First-principles data

Crystal, System, Functional, Remark, Energy of the transition state relative to the gas-phase reactant [eV]
SiH4* dissociation to SiH3* + H* on F/Mo(110) with 10.7 F atoms/nm², A = 1.12 nm², rev-vdW-DF2, "this method missed its lab check on clean surfaces' barriers; the layer has a lower arrangement that the search missed; the layer rearranges into a higher form than its reference, and a lower one may exist; the top lies below the separated reactants or products", -1.37
dissociation of adsorbed NH3 into adsorbed NH2 and H on CH2CHCHCH2-precovered Ru(0001) (2.0 CH2CHCHCH2 per nm²), A = 1.02 nm², r²SCAN+rVV10//rev-vdW-DF2, the same calculation in rev-vdW-DF2 missed its lab check on clean surfaces' barriers; any barrier to entering the layer is left out, 0.22
reaction Rh(C2H4)2(Cp)* → Rh(C2H4)(Cp)* + C2H4* on Rh(111) precovered with 10.2 O per nm², A = 1.57 nm², RPBE//rev-vdW-DF2, any barrier to entering the layer is left out, 0.94